First-principles data

Within r2SCAN meta-GGA, LaRhBiO6 (P312) (remark: without LO-TO splitting) is found to have a highest zone-center phonon of 647 cm-1.
Within HSE06 hybrid DFT, SrRu2GeAs (I4mm) (remark: without LO-TO splitting) is found to have a highest zone-center phonon of 288 cm-1.